DFT results

[r²SCAN+D4] alpha′-Ga2S3 (Cc), substitutional As impurity at the S site (AsS) (site 1 of 3), 1 in 24: net spin magnetization integrated over the cell = 1 μB, largest atomic spin magnetic moment = 0.387 μB
[r²SCAN+D3(BJ)-ATM] AgYMg4 (Pmma): N(E) within ~0.4 eV of EF = 0.454 states/eV per atom
[DFT-HSE06] GaCuRhTa (F-43m), (110) slab, 10.8 Å film: work function = 4.59 eV
[DFT-PBEsol] GaIn5N6 (P2), neutral H in an interstitial position (H_i), 24-atom cell, from the pure elements (remark: doubtful: it relaxed to a cell whose proportions differ from the given one's by over 8%): formation energy = 0.80 eV